[DFT-r2SCAN] Sr4Mg2Bi3P in Cm: transverse speed of sound in a polycrystal = 1.997 km/s, elastic Debye temperature = 204.2 K
[DFT-r2SCAN] RuCo4Al5(110) in P4/mmm, 8.1 Å film: work function = 4.86 eV